| Crystal | System | Theory | Remark | r(Si-Cl) [angstrom] | Shortest Si–Si bond length [angstrom] | Longest Si–Si bond length [angstrom] | Bond length between surface Si and adsorbate S [angstrom] |
|---|---|---|---|---|---|---|---|
| Cl–Si(100)(2×1) with one Si–Cl bond per dimer atom | surface Si atom (bonded to Cl and 2 Si, and to S of the adsorbate; 1.9 Å below the adsorbate-free surface's top heavy atom) beside reacted SO2 (inserted into a surface Si-Si bond), 0.85 nm⁻² coverage | r2SCAN+rVV10 | other products may be lower | 2.04 | 2.33 | 2.34 | 2.25 |